DFT results

amorphous InGaZnO$_4$ (a-InGaZnO$_4$), O atom (neighbours Ga at 2.05 Å (which has 6 O), Zn at 2.05 Å (5 O), Ga at 2.09 Å (4 O), In at 2.15 Å (5 O); 2.85 Å from the defect) at an O vacancy (charge 0; the missing O was bonded to 2 Ga and 1 Zn; nearest metals Ga at 1.6 Å, Zn at 1.6 Å, Ga at 1.7 Å, Zn at 3.1 Å and In at 3.3 Å) by HSE06 on r2SCAN geometries (remark: such values missed their lab check; a learned potential made the glass) -> ¹⁷O quadrupolar coupling constant C_Q 2.79 MHz, η (EFG) 0.36
amorphous Ga-Zn oxide (Ga:Zn = 2:1), O atom (bonded to 3 Ga; 3.28 Å from the defect) at an O vacancy (charge +2; the missing O was bonded to 3 Ga; nearest metals Ga at 2.0 Å, Ga at 2.2 Å, Ga at 2.4 Å, Zn at 3.1 Å and Ga at 3.1 Å) by LAK on r2SCAN geometries (remark: such values missed their lab check; a learned potential made the glass) -> ¹⁷O quadrupolar coupling constant C_Q 4.41 MHz
amorphous In-Ga-Zn-O (In:Ga:Zn = 1:3:2), O atom (bonded to 2 In, 1 Ga and 1 Zn; 3.88 Å from the defect) at interstitial H (charge -1; as H on metal; nearest metals Zn at 1.6 Å, Ga at 2.2 Å, Zn at 2.7 Å, Ga at 2.9 Å and In at 3.0 Å) by HSE06 on r2SCAN geometries (remark: such values missed their lab check; a learned potential made the glass; usually not the lowest form at this charge) -> ¹⁷O quadrupolar coupling constant C_Q 2.97 MHz
amorphous In-Ga-Zn-O (In:Ga:Zn = 3:1:1), O atom (bonded to 1 In, 1 Ga and 2 Zn; to 1 In, 1 Ga and 1 Zn without the defect; 2.78 Å from the defect) at an O vacancy (charge +2; the missing O was bonded to 2 In and 2 Zn; nearest metals Zn at 2.2 Å, In at 2.4 Å, In at 2.5 Å, Zn at 2.7 Å and Ga at 3.4 Å) by LAK on r2SCAN geometries (remark: such values missed their lab check; a learned potential made the glass) -> ¹⁷O quadrupolar coupling constant C_Q -2.45 MHz
In-Zn-O in the amorphous phase (In:Zn at. ratio 1:2), O atom (bonded to 1 In and 3 Zn; 3.57 Å from the defect) at interstitial H (charge -1; as H on metal; nearest metals Zn at 1.6 Å, Zn at 1.8 Å, Zn at 2.3 Å, Zn at 3.1 Å and In at 3.3 Å) by HSE06 on r2SCAN geometries (remark: such values missed their lab check; a learned potential made the glass; usually not the lowest form at this charge; includes a lasting rearrangement of the glass; the sign means little, as η is near 1) -> ¹⁷O quadrupolar coupling constant C_Q -2.32 MHz
amorphous In-Ga-Zn-O (In:Ga:Zn = 3:2:1), O atom (bonded to 1 In and 2 Ga; 2.62 Å from the defect) at an O vacancy (charge +2; the missing O was bonded to 3 In and 1 Ga; nearest metals Ga at 2.1 Å, In at 2.3 Å, In at 2.4 Å, In at 2.8 Å and Zn at 2.9 Å) by r²SCAN (remark: such values missed their lab check; a learned potential made the glass; includes a lasting rearrangement of the glass) -> ¹⁷O quadrupolar coupling constant C_Q 4.68 MHz, η (EFG) 0.85
amorphous In-Ga-Zn-O (In:Ga:Zn = 1:4:1), O atom (bonded to 3 Ga; 3.53 Å from the defect) at interstitial H (charge +1; as a hydroxyl; nearest metals Ga at 2.4 Å, Ga at 2.6 Å, In at 2.6 Å, Ga at 2.8 Å and Ga at 2.9 Å) by r²SCAN (remark: such values missed their lab check; a learned potential made the glass; includes a lasting rearrangement of the glass) -> ¹⁷O quadrupolar coupling constant C_Q 6.58 MHz, η (EFG) 0.29
amorphous In-Ga-Zn-O (In:Ga:Zn = 1:1:2), O atom (bonded to 2 In and 2 Zn; 3.03 Å from the defect) at interstitial H (charge +1; as a hydroxyl; nearest metals Ga at 2.4 Å, Zn at 2.5 Å, Zn at 2.6 Å, Zn at 2.8 Å and Ga at 2.9 Å) by r²SCAN (remark: such values missed their lab check; a learned potential made the glass) -> ¹⁷O quadrupolar coupling constant C_Q -2.42 MHz, η (EFG) 0.74
In-Zn-O in the amorphous phase (In:Zn at. ratio 5:1), O atom (bonded to 2 In and 2 Zn at 1.94 to 2.30 Å), quenched, defect-free, sample ID 1 by HSE06 on r2SCAN geometries (remark: such values missed their lab check; a learned potential made the glass) -> ¹⁷O quadrupolar coupling constant C_Q 1.88 MHz
amorphous In$_2$O$_3$ (a-In$_2$O$_3$), O atom (bonded to 3 In; 3.04 Å from the defect) at interstitial H (charge -1; as a hydroxyl; nearest metals In at 2.6 Å, In at 2.7 Å, In at 3.0 Å, In at 3.2 Å and In at 3.2 Å) by HSE06 on r2SCAN geometries (remark: such values missed their lab check; a learned potential made the glass; it may ionize in a larger cell; metals trap two of the electrons, and in HSE06 such forms are almost never as stable as charge +1; includes a lasting rearrangement of the glass) -> ¹⁷O quadrupolar coupling constant C_Q 4.34 MHz
Ga-Zn-O in the amorphous phase (Ga:Zn at. ratio 1:1), O atom (bonded to 2 Ga and 1 Zn at 1.84 to 1.98 Å), quenched, defect-free, sample ID 1 by LAK on r2SCAN geometries (remark: such values missed their lab check; a learned potential made the glass) -> ¹⁷O quadrupolar coupling constant C_Q 5.36 MHz
amorphous Ga2O3, O atom (bonded to 3 Ga; 2.91 Å from the defect) at an O vacancy holding one H (charge -1; as H on metal; the missing O was bonded to 3 Ga; nearest metals Ga at 1.7 Å, Ga at 1.9 Å, Ga at 2.3 Å, Ga at 3.4 Å and Ga at 3.6 Å) by LAK on r2SCAN geometries (remark: such values missed their lab check; a learned potential made the glass; metals trap two of the electrons, and in HSE06 such forms are almost never as stable as charge +1) -> ¹⁷O quadrupolar coupling constant C_Q 5.25 MHz